Zn5SeS4 in I-4m2 by r2SCAN meta-GGA => highest phonon frequency 335 cm-1, highest longitudinal phonon frequency at gamma 335 cm-1, mean phonon frequency 201 cm-1, Debye temperature of the mean phonon frequency 385 K, widest phonon gap 25 cm-1, zero point energy 37.3 meV/atom
Mg2InCr3S8 in R-3m by r2SCAN meta-GGA => highest phonon frequency 406 cm-1, highest longitudinal phonon frequency at gamma 395 cm-1, mean phonon frequency 243 cm-1, Debye temperature of the mean phonon frequency 467 K, widest phonon gap 7 cm-1, zero point energy 45.2 meV/atom